Computed values

Calculations on a F interstitial defect next to Mg replacing In in bixbyite In2O3 (space group No. 206) (charge -1, spin 1/2, on the In site with 6 O at a mean 2.18 Å, about C1 symmetry, nucleus: In with 6 O at 2.13 to 2.26 Å, 2.26 Å from the atom with the most spin) with r2SCAN on HSE06 geometries (remark: a lower, rearranged state exists; the isotropic part lacks core polarization) yield an isotropic ¹¹⁵In hyperfine coupling a of -76.4 MHz and an axial ¹¹⁵In hyperfine coupling b (A∥ = a + 2b) of -2.43 MHz.